* Pd6BBi2 (Fm-3m): r2SCAN E_f -0.2 eV atom⁻¹
* Cd₁₁RuTe₁₂ (No. 5): r2SCAN maximum site-projected spin moment 1.418 Bohr magnetons
* Cu₃Pt₂ (No. 84), (110) facet, 8.2 Å thick film: WC workfunction 4.9 eV
* Ti2AlN (P63/mmc), F substituting for N, 1 in 8: r2SCAN near-Fermi-level density of states (DOS, window half-width ≈ 0.4 eV) 0.447 states/eV per atom
* Lu4Sc2IrO12 (P1): HISS (remark: doubtful) electron band mass 2.20 m₀
* AuCu₂Mg₃Y₃ (No. 157), Au_Cu⁰ defect, 27-atom simulation cell, with respect to the elemental phases: HSE06 (remark: doubtful: it includes the strain energy of another functional's geometry) defect formation energy -1.5 eV
* RhRu₄Sc₅ (No. 123): optB88-vdW near-Fermi-level density of states (DOS, window half-width ≈ 0.2 eV) 0.727 states/eV per atom
* Ge₃HfPRh₆ (No. 187): r2SCAN a-axis length 7.038 Å, c-axis lattice parameter 3.758 Å
* Ga₃Ge₂Mg₃Pt (No. 189): r2SCAN+D3(BJ) cell volume per atom 17 Å³ per atom
* Co₂Ge₂NiPd (No. 156), (112̄0) facet, 8.0 Å thick film: optB86b-vdW near-Fermi-level density of states (DOS, window half-width ≈ 0.2 eV) 0.891 states/eV per atom, degree of spin polarisation around E_F -31.95 %, maximum site-projected spin moment 1.091 Bohr magnetons
* Hf₅Zn (No. 65), (010) facet, 19.4 Å thick film: r2SCAN near-Fermi-level density of states (DOS, window half-width ≈ 0.2 eV) 1.121 states/eV per atom
* Mg3Hf2ZrN6 (C2/m): r2SCAN avg. distance from Hf to its 6 NNs 2.197 Å, avg. distance from Zr to its 6 NNs 2.217 Å